DFT (PBEsol) run on Ta4Ni (space group I4/m) finished: DOS near EF (about ±0.2 eV) = 1.069 states/eV per atom, GH = 49.59 GPa, Hill Young's modulus EH = 137.8 GPa, C11 = 275.0 GPa, C12 = 175.3 GPa, C13 = 177.2 GPa
r2SCAN meta-GGA run on CeAuOS (space group Cmme), +3.6% shear strain between [010] and [001] finished: DOS near EF (about ±0.2 eV) = 1.816 states/eV per atom, spin polarization near the Fermi level = 86.42 %, largest atomic spin magnetic moment = 0.725 μ_B
DFT (PBEsol) run on Pb2SnZnTe4 (space group P4/mmm), at 8 GPa finished: DOS near EF (about ±0.2 eV) = 0.221 states/eV per atom
DFT (PBEsol) run on NbMo8 (space group I4/mmm) finished: DOS near EF (about ±0.2 eV) = 0.565 states/eV per atom, GH = 121.5 GPa, Hill Young's modulus EH = 316.9 GPa, C11 = 481.1 GPa, C12 = 163.7 GPa, C13 = 163.5 GPa
PBEsol+SOC run on MnCoB2 (space group Pmc21) (remark: doubtful: the average over energy may be far from the value at the Fermi level itself, and can even change the other way) finished: DOS near EF (about ±0.2 eV) = 0.636 states/eV per atom
r2SCAN meta-GGA run on ScIr2In (space group Fm-3m) finished: DOS near EF (about ±0.2 eV) = 0.179 states/eV per atom, average electron speed at the Fermi level = 4.356 10⁵ m/s
DFT-LDA run on MnGa2Al6 (space group P-62m) (remark: doubtful) finished: DOS near EF (about ±0.2 eV) = 0.313 states/eV per atom
HSEsol run on Cu2Ge3 (space group P63/mmc), on the lattice of Au2Ge3 finished: DOS near EF (about ±0.2 eV) = 0.398 states/eV per atom
TM run on Pd4PtSe (space group C2/m) finished: DOS near EF (about ±0.2 eV) = 0.755 states/eV per atom
HSEsol run on Ti5In4Ge (space group P4/mmm) finished: DOS near EF (about ±0.2 eV) = 0.432 states/eV per atom
DFT-LDA run on TiIrCu4 (space group F-43m), -1.2% biaxial strain in the (001) plane finished: DOS near EF (about ±0.2 eV) = 0.736 states/eV per atom, energy relative to the unstrained structure = 4.291 meV per atom, mean in-plane stress σ∥ (positive = tensile) = -4.955 GPa
r2SCAN meta-GGA run on Rb2InAuH6 (space group I4/mmm) finished: DOS near EF (about ±0.2 eV) = 0.090 states/eV per atom